Computed values

At the LDA level, Ta7In (Fm-3m) (cell parameters taken from Zr7In) (remark: doubtful: the average over energy may be far from the value at the Fermi level itself, and can even change the other way) shows a density of states within about 0.2 eV of the Fermi energy of 1.435 states/eV per atom.
According to DD-r2SCANH+SOC, SrHfO3 (Cmcm) (biaxially strained by -1.5% in the (001) plane) has a calculated band-gap energy of 5.7 eV. In experiments on unstrained SrHfO3 (cubic perovskite, Pm-3m), the band gap is 6.1 eV.
According to SevenNet-l3i5 (machine-learned potential), Ir6Zn3Al2Ga (Immm) (remark: without LO-TO splitting) has a maximum zone-center phonon frequency (no LO-TO splitting) of 309 cm^-1.
According to r²SCAN, InGa4N2As3 (R3m) (P = 6 GPa) has a lowest Γ-point phonon frequency excluding acoustic modes (imaginary reported as negative) of 28.17 cm^-1.